Computed values

## Mn3Fe(10-11) slab (#166)
DFT (r2SCAN) results
remark: perhaps lowered by a distortion
surface energy σ: 1.87 J m⁻²